| formula | space group | system | functional | remark | result |
|---|---|---|---|---|---|
| ordered AlSb$_{0.5}$As$_{0.5}$ | P$\bar{4}$m2 | interstitial C atom (C$_{i}$), chemically ordered alloy | r2SCAN+rVV10 with HSE06 band edges | a lower state may be missing; such peaks were too low in GaN | PL band maximum ħω_max for radiative capture of a VBM hole in charge state -1 0.65 eV |
| ordered Ga$_{0.75}$Al$_{0.25}$P | P$\bar{4}$3m | Ce-on-Al substitution (Ce$_{Al}$), chemically ordered alloy | r2SCAN with HSE06 band edges | such peaks were too low in GaN; not checked against measurements | PL peak position for radiative electron capture by the +1 charge state 1.49 eV |
| tetragonal PbTiO3 | P4mm | Ir on Pb's site | r2SCAN with HSE06 band edges | such peaks were too low in GaN | PL peak position for radiative electron capture by the 0 charge state 0.97 eV |
| ordered Mg$_{0.5}$Zn$_{0.5}$Se | P$\bar{4}$m2 | Sc-on-Zn substitution (Sc$_{Zn}$), chemically ordered alloy | r2SCAN+rVV10 with HSE06 band edges + a polaron self-interaction correction | such peaks were too low in GaN; this method missed its lab check on levels | PL band maximum ħω_max for radiative capture of a VBM hole in charge state 0 2.04 eV |
| GaAl7N8 | Cm | Nb on Al's site, an ordered alloy, on the 4b site with 4 N neighbours at a mean 1.89 Å | r2SCAN with HSE06 band edges | such peaks were too low in GaN | PL band maximum ħω_max for radiative capture of a VBM hole in charge state +1 2.08 eV |
| sphalerite (ZnS) | - | interstitial Ta atom (Ta$_{i}$) | r2SCAN with HSE06 band edges | a lower state may be missing; such peaks were too low in GaN | PL band maximum ħω_max for radiative capture of a VBM hole in charge state +1 1.61 eV |
| YAl$_3$N$_4$ | Cm | Bi-on-Y substitution (Bi$_{Y}$), chemically ordered alloy | r2SCAN with HSE06 band edges | such peaks were too low in GaN | PL peak position for radiative electron capture by the +2 charge state 1.40 eV |